Task: estimate the PET-OMat-S (machine-learned potential) result for NbPt2 in I4/mmm, no. 139 (remark: without LO-TO splitting).
Answer: highest Γ-point phonon frequency 167 cm⁻¹

Q: What does PET-OMat-S (machine-learned potential) give for ZrSn5O3 in P31m, no. 157?
A: The lowest zone-center optical phonon frequency (negative if imaginary) is -31.12 cm⁻¹.